Compound & Space group & System & Functional & Result \\
\hline
Li4Ba3Ti2N6 & C2/m & - & HSE06 with spin-orbit coupling & E$_{g}$,dir − E$_{g}$ (HSE06+SOC) 0.00 eV; spin–orbit lowering of the HSE06 gap E$_{g}$ 0.00 eV \\
CrCoCsCl$_{6}$ & F-43m & transition: Curie & r²SCAN+U fit to orders & θ$_{CW}$ (fit to energies of magnetic configurations) 224 K; magnon bandwidth from energy mapping 82 meV; spin stiffness D (fit to magnetic orderings) 145 meV Å² \\
BeNaN & Pnma & - & DFT (r2SCAN) & net spin moment 0.00 μB/atom \\
VFeCoO$_{5}$ & C2/m & - & r²SCAN+U & cell volume per atom 13.1 Å³/atom \\